First-principles data

Q: What does HSE06 ΔSCF on r2SCAN+rVV10 geometries give for a Ga atom (in C2H6GaN; bonded to N, and to 2 O of the surface) of the adsorbed product of the step O-Ga(NMe2)2* + H → O-Ga(NMe2)* + HNMe2 (earlier: Ga(NMe2)3 monomer binds at O-H and loses NMe2 as HNMe2) on OH-terminated α-cristobalite SiO2(101) bearing 4.9 single Si–OH groups per square nanometer (surface concentration Γ = 0.61 nm⁻²) (remark: not checked against measurements; the product may have lower forms; about the mean of a spin-split line)?
A: The core-level Ga 2p3/2 binding-energy shift (relative to Ga bonded to 3 N in gaseous Ga(NMe2)3) is 0.81 eV.

Q: What does r2SCAN give for R3m InGaZnO4 with 2.78% of the O atoms replaced by I (1.4×10²¹ cm⁻³) (Ga and Zn on distinct layers, neutral supercell dopants, site coordinated by 1 Ga + 3 Zn, host r2SCAN lattice constants, SOC neglected) (remark: not checked against measurements)?
A: The Fermi level above the conduction band edge is 1.338 eV.

Task: estimate the HSE06 result for interstitial Mo in 4H-SiC [P63mc] (4H polytype, charge +1, spin 1/2, about C3v symmetry, nucleus: C with 4 Si at 1.88 Å, 5.08 Å from the atom with the most spin, mean of 3 alike).
Answer: principal ¹³C hyperfine value (smallest in size) 4.00 MHz, principal ¹³C hyperfine value (middle in size) 4.05 MHz, principal ¹³C hyperfine value (largest in size) 5.85 MHz and core-polarization part of the isotropic ¹³C hyperfine coupling -0.47 MHz

Q: What does RPBE give for Mo diffusion along the Σ3 (112)[1-10] symmetric tilt grain boundary in fcc Rh (remark: the same calculation in r2SCAN missed its lab check)?
A: The activation energy including any defect formation (along [1-10]) is 2.53 eV, the activation energy including any defect formation (along [11-1]) is 2.64 eV, the activation energy in the easiest direction minus the bulk's is -1.15 eV and the activation energy in the easiest direction minus the bulk's, plus the segregation energy is -1.21 eV.

Task: estimate the rev-vdW-DF2 result for the transition state for diffusion of F into the Si-terminated hexagonal MoSi2(10-11) surface (the most weakly bound atom of an adsorbed layer of 5.6 F atoms/nm² (4 per cell), with the others left on the surface, between its most stable site up to 2.15 Å deep and that 2.15 to 4.3 Å deep) (remark: rough, as the saddle is mainly a motion of other atoms; the saddle leads to a state with a displaced host atom).
Answer: vibrational frequency of F in the fixed host (lower of two modes across the path) 291 cm⁻¹ and vibrational frequency of F in the fixed host (higher of two modes across the path) 437 cm⁻¹

Q: What does r2SCAN give for cadmium diffusion via vacancies in Nb2N (diniobium nitride) [P-31m] (occupying the Nb lattice site, associated with a missing Nb atom)?
A: The Bader charge of Cd (in the lowest state) is 0.15 e, the magnetic moment of Cd (in the lowest state) is 0 μB, the relaxation volume (in the lowest state) is -1.0 Å³, the shortest Cd-N distance (in the lowest state) is 2.35 Å and the shortest Cd-Nb distance (in the lowest state) is 2.88 Å.

Q: What does optB88-vdW//rev-vdW-DF2 give for the reaction CoCp(CO)2* → Co(CO)2* + (Cp)* on Si-terminated CoSi2(111) precovered with 8.1 Cl per nm² (1.49 nm² cell) (remark: the same calculation in rev-vdW-DF2 missed its lab check on clean surfaces' barriers; the surface itself rearranges; a lower path may have been missed; only an estimate, as no saddle converged; DFT didn't follow the whole path)?
A: The activation barrier from the adsorbed reactant is 2.14 eV and the energy of the transition state relative to the gas-phase reactant is 1.50 eV.

Task: estimate the HSE06 result for the P_{N}–Ca_{Ga} pair in GaN (gallium nitride) (energetically preferred configuration in each charge state) (remark: the pair may not be bound; not checked against measurements).
Answer: relaxation volume (charge -1, Fermi level at the valence band top) 24.3 Å³, relaxation volume (charge -1, Fermi level at the conduction band bottom) 18.2 Å³, slope of the formation energy with tensile biaxial strain in the (001) plane (charge -1, Fermi level at the valence band top) -541 meV/% and slope of the formation energy with tensile strain under uniaxial stress along [100] (charge -1, Fermi level at the valence band top) -184 meV/%